First-principles data

crystal & space group & theory & result & lab value \\
\hline
barium niobium oxide Ba₅Nb₅O₁₇ & Immm & GGA-PBEsol & mass density 6.11 g/cm^3; energy above the convex hull of competing phases 4 meV per atom; N(EF) 0.10 per eV per atom & - \\
diamond-cubic Ge & Fd-3m & r²SCAN & mass density 5.28 g/cm^3; E_coh 3.88 eV per atom & density = 5.32 g/cm³ (fcc, 293 K), cohesive energy = 3.9 eV per atom (diamond) \\
CuAl2-type Ta₂Ni & - & r²SCAN & mass density 15.06 g/cm^3; E_coh 7.11 eV per atom; N(EF) 0.847 per eV per atom & - \\
lithium zirconium nitride Li₂ZrN₂ & P-3m1 & r²SCAN & mass density 4.37 g/cm^3; energy above the convex hull of competing phases -113 meV per atom; E_coh 4.99 eV per atom & - \\
Ca-Mg-Sn compound Ca₃MgSn₃ & C2/m & r2SCAN+rVV10 & mass density 4.14 g/cm^3; energy above the convex hull of competing phases 38 meV per atom; E_coh 3.38 eV per atom; N(EF) 0.32 per eV per atom & - \\
scandium niobium nitride ScNbN₂ & P6₃/mmc & r²SCAN & mass density 6.38 g/cm^3; energy above the convex hull of competing phases -107 meV per atom; E_coh 6.88 eV per atom & - \\
KCdBr3 & C2/c & r2SCAN+rVV10 & mass density 4.17 g/cm^3; energy above the convex hull of competing phases 64 meV per atom; E_coh 2.72 eV per atom & - \\
Pr₁₅ScI₁₆O₈₀ & C2 & r²SCAN & mass density 5.51 g/cm^3; energy above the convex hull of competing phases 64 meV per atom & - \\